| compound | space group | method | result |
|---|---|---|---|
| MgFeSnO4 | Imma, No. 74 | r2SCAN+U | electrons per atom (filled shells, Fe 3d) 6.2; band centre from the valence band top (filled shells, Fe 3d) -3.28 eV; electrons per atom (filled shells, Sn 5s) 0.6; band centre from the valence band top (filled shells, Sn 5s) -8.12 eV; electrons per atom (filled shells, Sn 5p) 0.9; band centre from the valence band top (filled shells, Sn 5p) -5.79 eV |
| V4Fe3Ru | P4/mmm, No. 123 | DFT (r2SCAN) | electrons per atom (filled shells, V 3d) 3.9; band centre from the Fermi level (filled shells, V 3d) -2.36 eV; electrons per atom (filled shells, Fe 3d) 6.7; band centre from the Fermi level (filled shells, Fe 3d) -2.83 eV; electrons per atom (filled shells, Ru 4d) 7.3; band centre from the Fermi level (filled shells, Ru 4d) -3.66 eV |
| C10H10CuN6O6 | P-1, No. 2 | r2SCAN+rVV10 | electrons per atom (filled shells, N 2p) 3.0; band centre from the valence band top (filled shells, N 2p) -5.43 eV; electrons per atom (filled shells, H 1s) 0.7; band centre from the valence band top (filled shells, H 1s) -5.55 eV |
| cerium gallate | Pnma, No. 62 | r2SCAN+U | electrons per atom (filled shells, Ce 5d) 1.1; band centre from the valence band top (filled shells, Ce 5d) -4.87 eV; electrons per atom (filled shells, Ce 4f) 1.2; band centre from the valence band top (filled shells, Ce 4f) -0.44 eV; electrons per atom (filled shells, Ga 4s) 0.5; band centre from the valence band top (filled shells, Ga 4s) -8.35 eV |
| MgRu2Sn2 | P4/mbm | DFT (r2SCAN) | electrons per atom (filled shells, Ru 4d) 7.8; band centre from the Fermi level (filled shells, Ru 4d) -2.21 eV; electrons per atom (filled shells, Sn 5s) 1.3; band centre from the Fermi level (filled shells, Sn 5s) -8.42 eV; electrons per atom (filled shells, Sn 5p) 2.8; band centre from the Fermi level (filled shells, Sn 5p) -3.86 eV |
| C18H24N2O10S2 | P-1, No. 2 | r2SCAN+rVV10 | electrons per atom (filled shells, C 2p) 2.8; band centre from the valence band top (filled shells, C 2p) -4.87 eV; electrons per atom (filled shells, H 1s) 0.6; band centre from the valence band top (filled shells, H 1s) -6.10 eV; electrons per atom (filled shells, O 2p) 4.8; band centre from the valence band top (filled shells, O 2p) -3.48 eV |
| Ba2Pd4InAs3 | P-4m2, No. 115 | DFT (r2SCAN) | electrons per atom (filled shells, Ba 5p) 6.0; band centre from the Fermi level (filled shells, Ba 5p) -13.32 eV; electrons per atom (filled shells, Pd 4d) 9.3; band centre from the Fermi level (filled shells, Pd 4d) -3.08 eV; electrons per atom (filled shells, In 5s) 1.4; band centre from the Fermi level (filled shells, In 5s) -5.49 eV |
| LiPu2Br6 | P-31m, No. 162 | r2SCAN+rVV10 | electrons per atom (filled shells, Pu 6d) 1.6; electrons per atom (filled shells, Pu 5f) 5.6; band centre from the Fermi level (filled shells, Pu 5f) -0.94 eV; electrons per atom (filled shells, Br 4p) 5.3; band centre from the Fermi level (filled shells, Br 4p) -4.64 eV |
| TlMoF6 | C2/m, No. 12 | r2SCAN+U | electrons per atom (filled shells, F 2p) 5.5; band centre from the valence band top (filled shells, F 2p) -4.41 eV |
| BaPt2SnAs | P21/m, No. 11 | DFT (r2SCAN) | electrons per atom (filled shells, Sn 5p) 2.9; band centre from the Fermi level (filled shells, Sn 5p) -3.20 eV; electrons per atom (filled shells, As 4s) 1.8; band centre from the Fermi level (filled shells, As 4s) -11.26 eV; electrons per atom (filled shells, As 4p) 3.7; band centre from the Fermi level (filled shells, As 4p) -3.72 eV |
| Zn2Ga2Sn | I4/mmm, No. 139 | DFT (r2SCAN) | electrons per atom (filled shells, Sn 5s) 1.8; band centre from the Fermi level (filled shells, Sn 5s) -6.56 eV; electrons per atom (filled shells, Sn 5p) 2.6; band centre from the Fermi level (filled shells, Sn 5p) -3.15 eV |
| Na2Cr2O7 | P-1 | DFT (r2SCAN) | electrons per atom (filled shells, Cr 3d) 3.9; band centre from the valence band top (filled shells, Cr 3d) -3.56 eV; electrons per atom (filled shells, O 2p) 4.7; band centre from the valence band top (filled shells, O 2p) -2.03 eV |
| ScTi3Ga3 | P63/m, No. 176 | DFT (r2SCAN) | electrons per atom (filled shells, Sc 3d) 2.0; band centre from the Fermi level (filled shells, Sc 3d) -1.86 eV; electrons per atom (filled shells, Ti 3d) 2.9; band centre from the Fermi level (filled shells, Ti 3d) -1.37 eV; electrons per atom (filled shells, Ga 4s) 1.1; band centre from the Fermi level (filled shells, Ga 4s) -6.76 eV |
| La3Pt4P4 | Immm, No. 71 | DFT (r2SCAN) | electrons per atom (filled shells, La 5d) 2.2; band centre from the Fermi level (filled shells, La 5d) -3.11 eV; electrons per atom (filled shells, La 4f) 0.2; band centre from the Fermi level (filled shells, La 4f) -2.42 eV; electrons per atom (filled shells, Pt 5d) 8.9; band centre from the Fermi level (filled shells, Pt 5d) -3.95 eV |
| Hf2Ti4In2N | I4/mmm, No. 139 | DFT (r2SCAN) | electrons per atom (filled shells, In 5p) 2.6; band centre from the Fermi level (filled shells, In 5p) -2.44 eV; electrons per atom (filled shells, N 2p) 4.2; band centre from the Fermi level (filled shells, N 2p) -5.13 eV |
| Ca2Ru2SnSi | P4mm | DFT (r2SCAN) | electrons per atom (filled shells, Si 3p) 3.0; band centre from the Fermi level (filled shells, Si 3p) -3.02 eV |